formula; symmetry; system; method; input bandgap (HSE06+SOC) [eV]
BaAgP; P63/mmc; -; r2SCAN's bands fitted to HSE06's (with spin-orbit coupling); 0.74
K8As2Te; #166; temperature: 600, bands: hse06, carriers: electrons, doping: 19; r2SCAN's bands fitted to HSE06's (with spin-orbit coupling); 0.95
orthorhombic bismuth tantalate; -; -; r2SCAN's bands fitted to HSE06's (with spin-orbit coupling); 4.16
scheelite-type bismuth(III) arsenate; -; -; r2SCAN's bands fitted to HSE06's (with spin-orbit coupling); 3.86
BaSn3S4 (barium tin sulfide); #14; temperature: 900, bands: hse06, carriers: holes, doping: 19; r2SCAN's bands fitted to HSE06's (with spin-orbit coupling); 1.38
Ag2MgGeTe4; I-4; temperature: 600, bands: hse06, carriers: electrons, doping: 19; r2SCAN's bands fitted to HSE06's (with spin-orbit coupling); 0.93
wolframite indium tantalate; -; -; r2SCAN's bands fitted to HSE06's (with spin-orbit coupling); 5.30
ordered In0.2Al0.8Sb; #44; -; r2SCAN's bands fitted to HSE06's (with spin-orbit coupling); 1.41
chalcopyrite magnesium silicon arsenide; -; -; r2SCAN's bands fitted to HSE06's (with spin-orbit coupling); 1.78
Sc2MoO6 (scandium molybdenum oxide); #136; -; r2SCAN's bands fitted to HSE06's (with spin-orbit coupling); 3.07
pseudobrookite Sc2TiO5; -; temperature: 900, bands: hse06, carriers: holes, doping: 19; r2SCAN's bands fitted to HSE06's (with spin-orbit coupling); 4.89
Mg3CdTe4; P-43m; -; r2SCAN's bands fitted to HSE06's (with spin-orbit coupling); 2.47